First-principles data

At the r²SCAN level, Bi$_{12}$WO$_{20}$ (space group I23, no. 197) shows a G-modulus of 24 GPa and a modulus of elasticity of 62 GPa.
According to r²SCAN+U, ZnMnO$_{3}$ (space group R-3, no. 148) has a G-modulus of 63 GPa and a modulus of elasticity of 171 GPa.
According to r²SCAN, LaCoN$_{3}$ (space group C2/m, no. 12) has a G-modulus of 22 GPa and a modulus of elasticity of 61 GPa.
According to r²SCAN, Sc2GaGe (space group Amm2) has a G-modulus of 64 GPa and a modulus of elasticity of 156 GPa.
At the r²SCAN level, YZrO3 (space group C2) shows a G-modulus of 81 GPa and a modulus of elasticity of 209 GPa.
At the r²SCAN+rVV10 level, Hg5Te4S (space group P3m1) shows a G-modulus of 11 GPa and a modulus of elasticity of 30 GPa.
According to r²SCAN, SrI$_{4}$ (space group P-1, no. 2) has a G-modulus of 5 GPa and a modulus of elasticity of 13 GPa.
According to r²SCAN+rVV10, Sc5GeTe4 (space group I4/m) has a G-modulus of 39 GPa and a modulus of elasticity of 99 GPa.
According to PBEsol, TaGe (space group P2$_{1}$3, no. 198) has a G-modulus of 99 GPa and a modulus of elasticity of 253 GPa.
According to r²SCAN+rVV10, Bi4O7 (space group P-1) has a G-modulus of 43 GPa and a modulus of elasticity of 111 GPa.
According to r²SCAN+rVV10, TlZrF$_{5}$ (space group P2$_{1}$/c, no. 14) has a G-modulus of 21 GPa and a modulus of elasticity of 56 GPa.
At the r²SCAN level, NiV$_{2}$O$_{6}$ (space group P-1, no. 2) shows a G-modulus of 64 GPa and a modulus of elasticity of 162 GPa.
At the r²SCAN level, LiGdO$_{2}$ (space group Pnma, no. 62) shows a G-modulus of 57 GPa and a modulus of elasticity of 147 GPa.
At the r²SCAN level, Ti$_{3}$WC$_{4}$ (space group Pm-3m, no. 221) shows a G-modulus of 225 GPa and a modulus of elasticity of 541 GPa.
At the r²SCAN+U level, LiLa$_{2}$NbO$_{6}$ (space group P2$_{1}$/c, no. 14) shows a G-modulus of 57 GPa and a modulus of elasticity of 144 GPa.
According to r²SCAN, Ba3Ir2O9 (space group R-3c) has a G-modulus of 32 GPa and a modulus of elasticity of 85 GPa.
At the r²SCAN level, Ca$_{2}$Cu$_{17}$ (space group R-3m, no. 166) shows a G-modulus of 50 GPa and a modulus of elasticity of 130 GPa.
According to r²SCAN, BaMgIn$_{3}$ (space group I-4m2, no. 119) has a G-modulus of 28 GPa and a modulus of elasticity of 68 GPa.
At the r²SCAN level, Zr$_{5}$C$_{3}$As$_{2}$ (space group R-3m, no. 166) shows a G-modulus of 116 GPa and a modulus of elasticity of 286 GPa.
According to r²SCAN, Ba3Ta2O7 (space group I4/mmm) has a G-modulus of 71 GPa and a modulus of elasticity of 184 GPa.
At the r²SCAN+rVV10 level, LaCu2In2 (space group C2/m) shows a G-modulus of 23 GPa and a modulus of elasticity of 62 GPa.
According to r²SCAN+rVV10, TlPr$_{4}$Te$_{3}$ (space group I4/mmm, no. 139) has a G-modulus of 32 GPa and a modulus of elasticity of 81 GPa.
At the r²SCAN level, Ti$_{2}$WIn (space group Fm-3m, no. 225) shows a G-modulus of 52 GPa and a modulus of elasticity of 141 GPa.
At the r²SCAN level, Fe$_{2}$Ni$_{8}$Ge (space group C2/m, no. 12) shows a G-modulus of 82 GPa and a modulus of elasticity of 218 GPa.
According to r²SCAN, LiCu$_{2}$Si (space group Fm-3m, no. 225) has a G-modulus of 63 GPa and a modulus of elasticity of 161 GPa.
At the r²SCAN+U level, NiO6TeTi (space group #102) shows a G-modulus of 97 GPa and a modulus of elasticity of 251 GPa.
At the r²SCAN+U+rVV10 level, Li5Cu2Fe5O12 (space group C2) shows a G-modulus of 80 GPa and a modulus of elasticity of 202 GPa.
According to r²SCAN+U, NiHfBr$_{6}$ (space group R3, no. 146) has a G-modulus of 7 GPa and a modulus of elasticity of 18 GPa.
At the r²SCAN level, LuZnSn (space group P63/mmc) shows a G-modulus of 47 GPa and a modulus of elasticity of 116 GPa.
According to r²SCAN, Cs2CeO3 (space group Cmc21) has a G-modulus of 14 GPa and a modulus of elasticity of 37 GPa.
According to r²SCAN, Mg$_{2}$Au (space group I4/mcm, no. 140) has a G-modulus of 24 GPa and a modulus of elasticity of 64 GPa.
According to r²SCAN, CaMnO3 (space group Pnma) has a G-modulus of 114 GPa and a modulus of elasticity of 288 GPa.